First-principles data

According to OFR2, L21 Ni2ZnGe has a net moment of 0.00 μB/atom. According to r2SCAN+rVV10, CsOH·3H2O (P21/c) has a net moment of 0.00 μB/atom.